First-principles data

Crystal, Space group, Functional, Result
Rb₂RuBr₄F₂, C2/m, r2SCAN+rVV10, volume 27.7 Å³/atom
BaMg₂Ni₉, R3̄m, r²SCAN, site moments (Ba) -0.04 μB
Rb₂Al₂As₂O₇, P3̄m1, r²SCAN, mean electron mass 1.10 m_e
Ni₅(PO₄)₂(P₂O₇)₂, P2₁/c, HSE06, sizes of the largest moments within atomic spheres (Ni) 1.84 μB; sizes of the largest moments within atomic spheres (O) 0.33 μB
Cu₃AgIn, C2/m, r²SCAN, interband ε2 (3 eV) 9.7; interband ε2 (5 eV) 4.5
Na₃AsSe₃, P2₁3, r2SCAN+rVV10, mean electron mass 6.30 m_e
SrPuCl₆, R3̄, r2SCAN+rVV10, electron mass (along c) 20 m_e
SnMoO₂, P2/c, r2SCAN+U+rVV10, mean Bader charge (Sn) 0.69 e; mean Bader charge (Mo) 1.93 e; mean Bader charge (O) -1.31 e